First-principles data

| formula | symmetry | case | method | remark | magnetic moment [μB/atom] |
|---|---|---|---|---|---|
| fcc nickel | - | (001) face, 10.5 Å thick | LDA | - | 0.65 |
| MnBi2Te4 | R-3m | sheet, 2 layers | revTPSS | - | 0.71 |
| Co₃Fe | Pm-3m | (111) face, 6.0 Å thick | PBEsol | - | 1.94 |
| CoCu3 | Fm-3m | (110) surface, 8.1 Å film | PBE | - | 0.40 |
| MnCoSi | Pnma | - | PBEsol | - | 0.92 |
| CaZnCr₄S₈ | F-43m | - | PBE | - | 0.86 |
| MnFeNi | P3m1 | (11-20) face, 3.6 Å thick | PBEsol | doubtful | 1.54 |
| Fe₃Ni₂ | C2/m | (001) face, 16.5 Å thick | PBE | - | 1.85 |
| Cr₂CN | P-3m1 | (0001) face, 8.1 Å thick | PBE | - | 0.00 |
| NiZn | - | (110) film, about 8 Å thick, with Pt for the outermost Zn | PBE | - | 0.08 |
| CoAg | P-6m2 | (11-20) surface, 5.3 Å film | r2SCAN | - | 0.95 |
| TiAu₂ | I4/mmm | (001) face, 16.9 Å thick | r2SCAN | - | 0.26 |